Calculations on ZrZnAl2 [P4/mmm] (compare: mixture) with BEEF-vdW against the same mixture yield an energy in BEEF-vdW above the mixture of its competing phases of -8 meV per atom.

Calculations on hexagonal MnS$_{3}$ [P6$_{3}$/mcm] with PBE yield a formation energy of -0.26 eV/atom.

With PBE, we obtain for Zn2Pt3O8 [R-3m] a volume of 12.1 Å³/atom.

With HSE06, we obtain for orthorhombic Ba$_{2}$CuAlS$_{4}$ [Fddd] a calculated least direct gap of 3.29 eV, a density of 4.14 g/cm³ and an energy above competing phases of 46 meV/atom.

With PBE, we obtain for cubic Co$_{3}$Zn [Pm$\bar{3}$m] a density of 8.69 g/cm³, a cohesive energy of 3.97 eV/atom and a states at Fermi level of 1.69 per eV per atom.

With a study of an altermagnet's splitting in HSE06 (with r²SCAN's k-mesh correction), we obtain for monoclinic CuNiTe$_{2}$O$_{8}$ [P2$_{1}$/c] (remark: from a coarse k-mesh) a mean altermagnetic splitting in HSE06 of 0.049 eV.

Calculations on orthorhombic HoNiSi [Pnma] with r²SCAN yield a formation energy of -0.86 eV/atom.

With r²SCAN, we obtain for orthorhombic KPbVO$_{4}$ [Pnma] a volume of 16.1 Å³/atom.